We ran HSE06 on r²SCAN geometries on As on Al's site at the Al core of the 30° Shockley partial in AlAs (aluminium arsenide) [F$\bar{4}$3m] (Burgers vector 1/6⟨112⟩, line along ⟨110⟩, glide plane (111), core structure: glide set, with its core atoms paired along the line, one defect per 16.1 Å of line) (remark: not checked against measurements; includes the potential of a charged line, which depends on the cell) and found that its charge transition level ε(+2/+1) at the dislocation core, relative to the bulk VBM is 1.16 eV and its charge transition level ε(+1/0) at the dislocation core, relative to the bulk VBM is 1.49 eV.
We ran r2SCAN on Ni on Ga's site at the As core of the perfect 60° dislocation in GaAs [F-43m] (Burgers vector 1/2⟨110⟩, line along ⟨110⟩, glide plane (111), core structure: glide set, with a 5/7 ring and a single period, one defect per 16.0 Å of line) (remark: not checked against measurements; an electronic state is unsure) and found that its ε(0/-1) − E$_{VBM}$ in the bulk is 0.29 eV.